formula  case  theory  remark  result
clean hexagonal La₂O₃(0001)  C atom (bonded to O and Mo; one of 4 alike) of intact adsorbed Mo(CO)6, coverage 0.83 per nm²  r2SCAN ΔSCF on r2SCAN+rVV10 geometries  not checked against measurements; a bond of the surface opens  initial-state part of the C 1s shift (relative to C bonded to O and Mo in gaseous hexacarbonylmolybdenum) -0.99 eV
gas-phase conversion of SiBr₄ to SiBr₃SiCl₃ via silylation by Si₂Cl₆ with release of SiBrCl₃  -  transition-state theory with Eckart tunneling on ωB97M-V//ωB97X-D3(BJ)  not checked against measurements  log10(k_∞/k_coll) at 100 °C -50.3; log10(k_∞/k_coll) at 200 °C -40.9; log10(k_∞/k_coll) at 300 °C -34.8; log10(k_∞/k_coll) at 400 °C -30.4